Calculated properties

| Formula | Space group | System | Theory | Remark | Result |
|---|---|---|---|---|---|
| CuAgCd2Ga2Se6 | No. 1 | - | PET-MAD-S 1.6 (machine-learned potential) | - | bulk modulus 54 GPa |
| InMoO4F | No. 12 | uniaxially strained by +3% along [001] | r2SCAN | without LO-TO splitting | highest zone-center phonon 993 cm-1 |